Computed values

GaAlAsSb (R3m, no. 160) by DFT-PBEsol => volume per atom 25.7 Å³/atom
ZrGeSi2O8 (C2/m, no. 12) by DFT-PBEsol => volume per atom 9.4 Å³/atom
ordered Ga0.5Al0.5P (Cm, no. 8), +1.6% biaxial strain in the (001) plane by DFT-PBE => volume per atom 21.4 Å³/atom
ordered Sn0.5Si0.5O2 (Cmmm, no. 65) by DFT-PBE => volume per atom 10.3 Å³/atom
MnNiP (P-62m, no. 189) by SevenNet-0 (machine-learned potential) => volume per atom 11.4 Å³/atom
Pb2ZrNbO6 (Fm-3m, no. 225) by DFT-PBE => volume per atom 14.1 Å³/atom
CdMnSe2 (R-3m, no. 166) by MACE-MPA-0 (machine-learned potential) => volume per atom 22.2 Å³/atom
PbSnSeTe (R3m), at 1 GPa by DFT (LDA) => volume per atom 28.2 Å³/atom